DFT results

- V2MoSi (Ama2, orthorhombic): OFR2 electronic density of states near the Fermi level (within about 0.2 eV) 0.748 states/eV per atom
- Hf3Nb2C3N2, (110) thin film, about 9 Å thick (on the ordered crystal's own axes), with Si for the outermost C: DFT (r2SCAN) electronic density of states near the Fermi level (within about 0.2 eV) 0.410 states/eV per atom
- MgSc2Ir (P4/mmm, tetragonal), (110) surface plane, 4.4 Å film: hybrid DFT (HSE06) electronic density of states near the Fermi level (within about 0.2 eV) 0.795 states/eV per atom
- CoNi2, (0001) thin film, about 12 Å thick ({111} on the underlying cubic axes), with Pt for the outermost Ni: DFT (r2SCAN) electronic density of states near the Fermi level (within about 0.2 eV) 0.977 states/eV per atom, spin polarization around the Fermi energy -70.50 %, largest on-site spin moment 1.966 Bohr magnetons
- Cr2TaNbC4 (R-3m, rhombohedral), (11-20) surface plane, 6.1 Å film: hybrid DFT (HSE06) electronic density of states near the Fermi level (within about 0.2 eV) 0.243 states/eV per atom, spin polarization around the Fermi energy 73.44 %, largest on-site spin moment 2.801 Bohr magnetons
- V4Rh5 (I4/mmm, tetragonal): DFT-PBEsol electronic density of states near the Fermi level (within about 0.2 eV) 1.194 states/eV per atom
- La2RuSi (R3m, rhombohedral): DFT-PBEsol electronic density of states near the Fermi level (within about 0.2 eV) 1.022 states/eV per atom, mean Fermi velocity ⟨vF⟩ 2.143 10⁵ m/s, elastic stiffness constant C11 67.45 GPa, elastic stiffness constant C12 73.70 GPa, elastic stiffness constant C13 11.25 GPa, elastic stiffness constant C33 28.68 GPa
- Sc5Ag4In (P4/mmm, tetragonal), (110) surface plane, 9.6 Å film: HSEsol electronic density of states near the Fermi level (within about 0.2 eV) 0.665 states/eV per atom
- Rh8Pt, (110) film, about 11 Å thick ({100} on the underlying cubic axes), with Au for the outermost Rh: DFT-PBEsol electronic density of states near the Fermi level (within about 0.2 eV) 1.189 states/eV per atom
- Sc2C (P-3m1), (10-10) surface, 8.5 Å film: DFT (LDA) electronic density of states near the Fermi level (within about 0.2 eV) 1.152 states/eV per atom
- Ni6Zn2Ge, (10-10) film, about 12 Å thick (on the ordered crystal's own axes), with Pd for the outermost Ni: HISS electronic density of states near the Fermi level (within about 0.2 eV) 0.406 states/eV per atom
- SrAg3Ga (I4mm, tetragonal), (100) surface plane, 4.7 Å film: optB88-vdW electronic density of states near the Fermi level (within about 0.2 eV) 0.526 states/eV per atom
- CoGa2 (Cmcm, orthorhombic), (001) surface plane, 6.9 Å film: hybrid DFT (HSE06) electronic density of states near the Fermi level (within about 0.2 eV) 0.484 states/eV per atom
- Co4Pd (R-3m, rhombohedral), (10-11) surface plane, 8.8 Å film: hybrid DFT (HSE06) (remark: doubtful: the cells may be in different spin or electronic states, so their differences needn't come from the stated change) electronic density of states near the Fermi level (within about 0.2 eV) 0.274 states/eV per atom, spin polarization around the Fermi energy -23.69 %, largest on-site spin moment 2.374 Bohr magnetons
- CaGa4 (C2/m, monoclinic), (010) surface plane, 9.1 Å film: r2SCAN+SOC electronic density of states near the Fermi level (within about 0.2 eV) 0.341 states/eV per atom
- Sr6Pt2Pd (P-31m, trigonal), (11-20) surface plane, 11.0 Å film: DFT (r2SCAN) electronic density of states near the Fermi level (within about 0.2 eV) 0.606 states/eV per atom
- MoCr (Cmmm, orthorhombic), (010) surface plane, 8.5 Å film: DFT (LDA) electronic density of states near the Fermi level (within about 0.2 eV) 1.081 states/eV per atom
- HfNiAl (P-62m), (10-10) surface, 17.7 Å film: DFT-PBEsol electronic density of states near the Fermi level (within about 0.2 eV) 0.534 states/eV per atom
- FeCo2Pt (I-4m2, tetragonal), (100) surface plane, 3.6 Å film: HISS (remark: doubtful: the run may have ended in a false, metastable or unconverged electronic or spin state) electronic density of states near the Fermi level (within about 0.2 eV) 0.192 states/eV per atom, spin polarization around the Fermi energy 9.73 %
- Sc3Ru2Pt (P4/mmm, tetragonal): r2SCAN+SOC electronic density of states near the Fermi level (within about 0.2 eV) 0.418 states/eV per atom
- TiSiGe (Fdd2), (010) surface, 4.3 Å film: DFT (r2SCAN) electronic density of states near the Fermi level (within about 0.2 eV) 0.674 states/eV per atom
- AuZn (P2_13, cubic), (001) surface plane, 10.0 Å film: r2SCAN+SOC electronic density of states near the Fermi level (within about 0.2 eV) 0.289 states/eV per atom
- NiAl2 (C2/m, monoclinic), (100) surface plane, 12.8 Å film: DFT (LDA) (remark: doubtful) electronic density of states near the Fermi level (within about 0.2 eV) 0.537 states/eV per atom
- Ti2MoCu (P4/mmm, tetragonal), (110) surface plane, 6.7 Å film: DFT-PBEsol electronic density of states near the Fermi level (within about 0.2 eV) 0.989 states/eV per atom